DFT results

According to r2SCAN+rVV10, Cu3Ni2Al in P6/mmm, No. 191 has a density of electronic states g(E) within roughly 0.2 eV on either side of the Fermi level of 0.462 states/eV per atom.